First-principles data

PBE0-D3(BJ)/SMD//B3LYP-D4 run on aqueous cleavage of the Si-H bond of Si(SiH3)(CH3)(OH)-H (a cluster model of silicon with carbon) by OH⁻, 3 further explicit waters, etchant at 1 mol/L, an alternative to the lowest path found, associative path (remark: this method missed its lab check) finished: largest free energy barrier at 25 °C measured from the reactants or any preceding minimum = 58.5 kJ/mol
ωB97M-V/SMD//B3LYP-D4 run on the aqueous cleavage of the Si-O bond of Si(OH)3-OAl(OH)2(H2O) (a cluster model of a silicate of Al) by H3PO4, 3 further explicit waters, etchant at 1 mol/L, associative path (remark: this method missed its lab check; the metal has fewer neighbors than in many solids, so may react far more easily than its film; the metal may hold too few waters; forms with a further bridge, which can be much lower, were left out) finished: largest free energy barrier at 25 °C measured from the reactants or any preceding minimum = 58.0 kJ/mol, log₁₀(k_TST/s⁻¹) per bond (25 °C, [etchant] = 1 M) = 2.6
r2SCAN-D4/SMD//B3LYP-D4 run on Si–N bond scission by aqueous HF/CH3COOH in the SiN_x model cluster Si(OH)3-NHSiH3, 3 further explicit waters, etchant at 1 mol/L, its parts already together, associative path (remark: this method missed its lab check; ωB97M-V's Si-N barriers are far below those from measured etch rates) finished: largest free energy barrier at 25 °C measured from the reactants or any preceding minimum = 30.0 kJ/mol, log₁₀(k_TST/s⁻¹) per bond (25 °C, [preassociated etchant] = 1 M) = 7.5
ωB97M-V/SMD//B3LYP-D4 run on the aqueous oxidation of the Ge-Si bond of Ge(SiH3)(OH)2-SiH3 (a cluster model of SiGe) by peracetic acid, 3 further explicit waters, etchant at 1 mol/L, multistep oxidation (remark: this method missed its lab check; ωB97M-V's barriers for Ge and SiGe are far above those from measured etch rates) finished: largest free energy barrier at 25 °C measured from the reactants or any preceding minimum = 74.3 kJ/mol, log₁₀(k_TST/s⁻¹) per bond (25 °C, [etchant] = 1 M) = -0.2, log_10 of the per-bond second-order Eyring rate constant (M⁻¹ s⁻¹) at 25 °C in the dilute limit = -0.2